Computed values

Li15Pd4 [I-43d], dilute Bi solute | DFT-r2SCAN (remark: it replaces Pd; with a chemical potential of -1.1 eV for the replaced atom) | enthalpy of solution from the pure element -2.02 eV
orthorhombic LaS$_2$, F at the S position (F$_\text{S}$), multiplicity 4, Wyckoff letter c, fractional position 0.1, 0.25, 0.66 | r2SCAN with HSE06 band edges | 0–0 transition energy for hole capture starting from charge state -1 0.76 eV | Franck–Condon relaxation energy on hole trapping by the -1 charge state 0.49 eV | ⟨ħω⟩ (h⁺ capture, initial q = -1) 19 meV | lower-bound Huang-Rhys factor for capture of a hole by the defect with charge -1 25.1 | classical hole capture barrier from the configuration coordinate diagram (initial charge -1) 0.04 eV
3C-SiC [F-43m, No. 216], C–vacancy defect pair (C$_\text{Si}$–V$_\text{Si}$) | DFT-HSE06 (remark: C_Si–v_Si can rearrange into a lower defect) | total magnetic moment in charge state 0 0 μB | total magnetic moment in charge state -1 3 μB
cubic RhPSe [P2$_1$3, No. 198], O at the Se position (O$_\text{Se}$), in the growth regime where the defect forms most readily | r2SCAN with HSE06 band edges | formation energy ΔE$_f$ with the Fermi level at the center of the bandgap 1.61 eV